DFT results

Li2ZrBi2 (P-3m1); r2SCAN meta-GGA; net magnetization 0.0 μ_B/atom
MgNi3O4 (P4/mmm); r2SCAN+U; net magnetization 0.0 μ_B/atom
CuBe2AlTe4 (I-42m); r2SCAN+rVV10; net magnetization 0.0 μ_B/atom
SrBeI4 (I41/a); r2SCAN+rVV10; net magnetization 0.0 μ_B/atom
HfWN3 (R-3); DFT (PBEsol); net magnetization 0.0 μ_B/atom
iron silicon sulfide (P-42m); r2SCAN meta-GGA; net magnetization 0.0 μ_B/atom
LiBaAgSiTe4 (I-4); r2SCAN meta-GGA; net magnetization 0.0 μ_B/atom
Sc3MgZr4CrTc15 (P3m1); r2SCAN meta-GGA; net magnetization 0.1 μ_B/atom
Ca2SmRh (P3m1); r2SCAN meta-GGA (remark: 4f moments left out); net magnetization 0.0 μ_B/atom
NbRhGe (Pnma); r2SCAN+rVV10; net magnetization 0.0 μ_B/atom
MgAl3ON3 (Pmn21); r2SCAN meta-GGA; net magnetization 0.0 μ_B/atom
TiSnF6 (C2); DFT (PBEsol); net magnetization 0.0 μ_B/atom
HfCu4Si2 (P42/mnm); r2SCAN meta-GGA; net magnetization 0.0 μ_B/atom
RhAsSe (P213); r2SCAN+rVV10; net magnetization 0.0 μ_B/atom
PF3 (P213); optB86b-vdW; net magnetization 0.0 μ_B/atom
tin telluride (P63mc); HSEsol; net magnetization 0.0 μ_B/atom
BiMgZnSc3S8 (R3m); HSE06 hybrid DFT; net magnetization 0.0 μ_B/atom
yttrium nitride (P63/mmc); HSE06 hybrid DFT; net magnetization 0.0 μ_B/atom
Sn6SiO8 (P63mc); r2SCAN meta-GGA; net magnetization 0.0 μ_B/atom
Y2PaRu2 (Immm); r2SCAN meta-GGA; net magnetization 0.0 μ_B/atom
WSi2As4 (R3m); r2SCAN meta-GGA; net magnetization 0.0 μ_B/atom
CaTcRuGe2 (I-4m2); r2SCAN meta-GGA; net magnetization 0.0 μ_B/atom
GaAl (P-3m1); r2SCAN meta-GGA; net magnetization 0.0 μ_B/atom
Ba4GeAs4 (P-43n); HSE06 hybrid DFT; net magnetization 0.0 μ_B/atom